DFT results

rev-vdW-DF2 run on bilayer of GaSe-type GaInS2 (S-In-Ga-S from the bottom) on HfSe2 midway between AbC AbbA and AbC BccB stacking, bottom-up stacking notation, uppercase anions, strained into a commensurate 1×1 cell (remark: not checked against measurements) finished: electrostatic potential step (vacuum above minus below) = 310.5 mV
HSE06-D3(BJ) on r²SCAN+rVV10 geometries run on bilayer of WSiGeN4 (N-Si-N-W-N-Ge-N from the bottom) on MoSi2N4 in AbBcBbA BaAcAaB stacking, bottom-up stacking notation, uppercase anions, strained into a commensurate 1×1 cell (remark: not checked against measurements) finished: electrostatic potential step (vacuum above minus below) = -562.2 mV